Crystal  Case  Method  Remark  Ionisation energy [eV]
HfS2  2D slab  HSE06@PBE  -  6.89
PtSe2  2D slab, parallel bilayer, Se-on-Pt stacking  DFT (LDA)  -  5.33
SnBiSbTe4  2D slab, parallel bilayer, Te-on-Sb stacking  HSE06@PBE  doubtful  4.89
MoSe2  2D slab, parallel-stacked bilayer, Se on top of Se  DFT (r2SCAN)  -  5.47
WS2  2D slab, 180°-twisted bilayer with S in the hollow position  r2SCAN+rVV10  -  5.47
SnSe2  2D slab, parallel-stacked bilayer, Se on top of Se  DFT (LDA)  -  6.08
WSSe  sheet, two layers, turned 180°, Se over W  DFT (LDA)  doubtful  5.75
WSe2  2D slab  HSE06@PBE  -  5.29
MoTe2  2D slab, parallel bilayer, Te-on-Mo stacking  HSE06@PBE  doubtful: the step to a band edge, which was taken from another method's bands, may not hold here  4.98
MoSeTe  2D slab, parallel bilayer, Se-on-Te stacking  revTPSS  doubtful  4.22
BiSbSTe2  sheet, two layers, turned 180°, Te over Te  r2SCAN+rVV10  doubtful  5.07
Sb2SeTe2  2D slab, parallel bilayer, Se-on-Te stacking  PBE+D3(BJ)  doubtful  4.37
ordered GaSe0.5S0.5  2D slab, two monolayers stacked with a 180° twist, selenium above sulfur  DFT (r2SCAN)  doubtful  6.31
PbI2  2D slab, parallel-stacked bilayer, I on top of I  revPBE+D3  -  6.24
MoSTe  sheet, two layers, parallel, S over Mo  DFT (LDA)  doubtful  3.61
Bi2S3  sheet, two layers, parallel, S over S  revPBE+D3(BJ)  -  6.16
WSeTe  2D slab, 180°-twisted bilayer with Te in the hollow position  SCAN  doubtful  5.46
GaS  2D slab  HSE06@PBE  -  6.74
PtO2  2D slab, parallel-stacked bilayer, O on top of O  HSE06@PBE  -  8.09
InS  2D slab, 180°-twisted bilayer with S in the hollow position  PBE+D3(BJ)  -  6.07
CuI  sheet, two layers, turned 180°, I over a hollow  revPBE+D3(BJ)  -  4.59
InSe  sheet  PBE+D4  -  5.99
ordered AlSe0.5S0.5  2D slab  HSEsol  -  6.65
MnBi2Te4  2D slab, parallel bilayer, Te-on-Bi stacking  r2SCAN+rVV10  -  4.81
Bi2Se2Te  sheet  LAK  -  6.19
GeSb2S4  2D slab  DFT (LDA)  doubtful  5.23
MoS2  2D slab  r2SCAN+rVV10  -  6.14
PtSSe  sheet, two layers, turned 180°, Se over Pt  DFT (LDA)  doubtful  6.17
GaSe  2D slab, parallel bilayer, Se-on-Ga stacking  DFT (r2SCAN)  -  5.75
ZrS2  2D slab, parallel-stacked bilayer, S on top of S  HSEsol  -  6.96
Tl2O  sheet  PBEsol+D3(BJ)  -  4.88
C  2D slab, parallel-stacked bilayer, C on top of C  rVV10  -  4.31